First-principles data

La4FeCuCo2Ge8 (space group Cm), -3% biaxial strain in the (001) plane / r²SCAN+SOC / D(E) averaged from about 0.4 eV below to about 0.4 eV above EF 0.488 states/eV per atom